Computed values

Q: What does DD-r2SCANH with spin-orbit coupling give for orthorhombic Sr2Si (Pnma)?
A: The excess of the least direct gap over the band gap by DD-r2SCANH is 0.00 eV.

Task: estimate the BSE on r2SCAN result for Sm3CuSiS7 (#173) (element: S, site: S3).
Answer: depth of the S K edge's first peak under the conduction band by the Bethe-Salpeter equation -2.0 eV and linear dichroism of the S K edge 0.04 Mb